Calculated properties

compound & case & method & remark & result \\
\hline
substitutional Rh on one Al site 2.3 Å below the Al-terminated θ-CuAl$_{2}$(001) surface & - & RPBE on rescaled rev-vdW-DF2 geometries & the same calculation in rev-vdW-DF2 missed its lab check on pure metals & E$_{sub}$ (Rh replacing Al, solid Rh and Al as references) -0.90 eV; ΔE$_{seg}$ (this site minus the equivalent site at 4.7 Å depth) -0.01 eV \\
single Ge-for-Ir substitution 3.5 Å under the terminating Si plane of IrSi(011) & shortest axis b, longest axis c & RPBE on rescaled rev-vdW-DF2 geometries & the same calculation in rev-vdW-DF2 missed its lab check on pure metals; a whole plane shifted sideways, so it may depend on the slab's size & E$_{sub}$ (Ge replacing Ir, solid Ge and Ir as references) 1.88 eV \\
iridium in place of an titanium atom in amorphous Ru$_{50}$Ti$_{50}$ & averaged over sites & RPBE on r2SCAN geometries & not checked against measurements; a learned potential made the glass; only 1 site gave a value & substitution energy relative to bulk Ir and bulk Ti 0.21 eV \\
Ni in place of one Rh atom 2.2 Å below the stepped Rh(211) surface & - & r2SCAN+rVV10 on rescaled rev-vdW-DF2 geometries & the same calculation in rev-vdW-DF2 missed its lab check on pure metals; the slab may have a lower magnetic state & energy of substituting an atom from ferromagnetic solid nickel for rhodium, with the removed atom going to solid rhodium 0.11 eV; ΔE$_{seg}$ (this site minus the equivalent site at 4.5 Å depth) -0.18 eV \\
substitutional Mg at the Rh site 4.3 Å below the Al/Rh-terminated RhAl(110) surface & - & BEEF-vdW on rescaled rev-vdW-DF2 geometries & the same calculation in rev-vdW-DF2 missed its lab check on pure metals & E$_{sub}$ (Mg replacing Rh, solid Mg and Rh as references) 2.73 eV \\
substitutional Mg at a lattice site 2.3 Å below the stepped Mo(321) surface & - & r2SCAN+rVV10 on rescaled rev-vdW-DF2 geometries & the same calculation in rev-vdW-DF2 missed its lab check on pure metals & E$_{sub}$ (Mg replacing Mo, solid Mg and Mo as references) 0.95 eV; ΔE$_{seg}$ (this site minus the equivalent site at 4.0 Å depth) 0.10 eV \\
Si in place of one Al atom 5.4 Å below the Al-terminated Al3Ti(110) surface & - & BEEF-vdW on rescaled rev-vdW-DF2 geometries & the same calculation in rev-vdW-DF2 missed its lab check on pure metals & E$_{sub}$ (Si replacing Al, solid Si and Al as references) -0.14 eV \\
Pt_Al defect 2.1 Å beneath the Al/Ru-terminated (110) surface of RuAl & - & rev-vdW-DF2 & this method missed its lab check on pure metals & E$_{sub}$ (Pt replacing Al, solid Pt and Al as references) 1.63 eV; ΔE$_{seg}$ (this site minus the equivalent site at 4.2 Å depth) -0.07 eV \\